Si(100)-(2×1):H with one H bonded to each Si of every dimer, band of the Si-Cl stretch of Cl bonded to Si (mixed with the Si-Si stretch of Si bonded to three Cl and Si; one mode per cell) at the reacting site after the step Si-H* + SiCl4 → Si-SiCl3* + HCl, A_cell = 1.2 nm² by DFT (PBEsol) (remark: the product may have lower forms) → bond length averaged over the stretching bonds 2.058 Å
(0001)-oriented β-Si3N4 with 6.0 NH2 and 6.0 NH surface species per nm², band of the symmetric C-H stretch of CH3 bonded to C (3 modes per cell) at the reacting site after the step N-H* + Hf(NEtMe)4 → N-Hf(NEtMe)3* + HNEtMe, A_cell = 1.5 nm² by DFT (PBEsol) (remark: the product may have lower forms) → bond length averaged over the stretching bonds 1.104 Å